Simulation summary

Within EAM (force field), AgFeZr4 (P4/mcc) (remark: doubtful: it relaxed to a cell whose proportions differ from the given one's by over 8%) is found to have a volume per atom of 20 Å^3/atom.
MgCN2 (magnesium cyanamide) (Pnma) was studied in PBEsol, where its volume per atom equals 11 Å^3/atom.